Task: estimate the r²SCAN+rVV10 result for TcPb2Br8 in C2/m.
Answer: hole density of states mass 6.1 m_e, effective density of valence states at 300 K 3.7e+20 per cm³ and distance to the next valence band of its spin 0.01 eV